First-principles data

[LDA] monoclinic ordered In₀.₆₂₅Al₀.₂₅Ga₀.₁₂₅N in No. 8 (remark: doubtful: it includes the strain energy of another functional's geometry): mixing energy relative to In₅Al₃N₈ and In₅Ga₃N₈ in the Cm structure = 0.501 meV atom⁻¹